{"compound": "GaAl₃Cd₂S₈", "space_group": "C2, No. 5", "method": "r2SCAN", "Ga–neighbour distance averaged over the 4 closest atoms [angstrom]": 2.286, "Al–neighbour distance averaged over the 4 closest atoms [angstrom]": 2.257}
{"compound": "Ga₃Al₅As₄Sb₄", "space_group": "Pm, No. 6", "method": "r2SCAN", "Ga–neighbour distance averaged over the 4 closest atoms [angstrom]": 2.552, "Al–neighbour distance averaged over the 4 closest atoms [angstrom]": 2.579}
{"compound": "GaAl₂In₃N₆", "space_group": "Cm, No. 8", "method": "PBEsol", "Ga–neighbour distance averaged over the 4 closest atoms [angstrom]": 1.994, "Al–neighbour distance averaged over the 4 closest atoms [angstrom]": 1.922}
{"compound": "GaAl₅P₂As₄", "space_group": "Cm, No. 8", "method": "PBEsol", "Ga–neighbour distance averaged over the 4 closest atoms [angstrom]": 2.419, "Al–neighbour distance averaged over the 4 closest atoms [angstrom]": 2.430}